First-principles data

r²SCAN+rVV10 gives a film of cubic C(110) on cubic GaN(110) an interfacial work of separation of 2.75 J/m² and a minimum atom–atom distance between film and substrate of 1.49 Å.

r²SCAN+rVV10 predicts that P21/m Ta2Se3(10-1) on P21/c HfO2(10-1) (remark: this method failed a lab check: work of separation) has an interfacial work of separation of 0.596 J/m².

r²SCAN+rVV10 with HSE06 band edges predicts that HfO2(010) (Pbca) on a BaSe3(001) substrate has a VBM of HfO2 relative to BaSe3 of -2.22 eV and a CBM of HfO2 relative to BaSe3 of 1.93 eV.

r²SCAN+rVV10 gives F-43m CdTe(100) on Fm-3m CaTe(100), fit 2 an interfacial work of separation of 0.663 J/m², a minimum atom–atom distance between film and substrate of 3.14 Å and an interfacial dipole of 0.794 eV.